| Compound | Symmetry | Case | Functional | Remark | Result |
|---|---|---|---|---|---|
| orthorhombic Hf$_4$AuZn$_3$ | Pmm2, orthorhombic | Zr at the Hf position (next to 2 Au, 6 Hf and 5 Zn), 1 in 16 | DFT (PBEsol) | - | density of states within about 0.4 eV of the Fermi level 0.880 states/eV per atom |
| Ca2AgCu4As3 | C222 | - | DFT-LDA | - | density of states within about 0.4 eV of the Fermi level 0.304 states/eV per atom |
| Pt3Cu16Au2Zn3 | P1 | middle pair | DFT (PBEsol) | - | density of states within about 0.4 eV of the Fermi level 0.349 states/eV per atom |
| hexagonal YRu$_6$As$_4$ | P$\bar{6}$m2, hexagonal | - | r²SCAN+SOC | - | density of states within about 0.4 eV of the Fermi level 0.512 states/eV per atom |
| Ba2CaTaO6 | C2/m | K substituting for Ca, 1 in 4 | DFT (PBEsol) | - | density of states within about 0.4 eV of the Fermi level 0.963 states/eV per atom |
| monoclinic Sr$_3$MgAg$_8$ | Cm, monoclinic | neutral missing Ag atom (site 2 of 4), 36-atom cell | r2SCAN meta-GGA | - | density of states within about 0.4 eV of the Fermi level 0.467 states/eV per atom |
| LaAg2SnGe | I4mm | - | DFT (PBEsol) | - | density of states within about 0.4 eV of the Fermi level 0.279 states/eV per atom |
| TaMoSi | P-62m | As substituting for Si (6-fold site), 1 in 9 | HSE06 hybrid DFT | - | density of states within about 0.4 eV of the Fermi level 0.221 states/eV per atom |
| tetragonal Sr$_4$RuFe$_3$O$_{12}$ | P4/mmm, tetragonal | neutral missing Fe atom (site 1 of 3), 40-atom cell | HSE06 hybrid DFT | doubtful: the cells may be in different spin or electronic states, so their differences needn't come from the stated change | density of states within about 0.4 eV of the Fermi level 0.141 states/eV per atom; spin polarisation near the Fermi level 50.27 %; net spin moment of the cell 24 μB |
| rhombohedral MoRuCoSi$_3$ | R3m, rhombohedral | W at the Mo position (4-fold site), 1 in 6 | r2SCAN meta-GGA | - | density of states within about 0.4 eV of the Fermi level 0.330 states/eV per atom |
| orthorhombic Mo$_3$Rh$_5$ | Amm2, orthorhombic | - | r²SCAN+rVV10 | - | density of states within about 0.4 eV of the Fermi level 0.746 states/eV per atom |
| monoclinic Y$_8$FeGa$_2$ | C2/m, monoclinic | - | r²SCAN+rVV10 | - | density of states within about 0.4 eV of the Fermi level 0.847 states/eV per atom |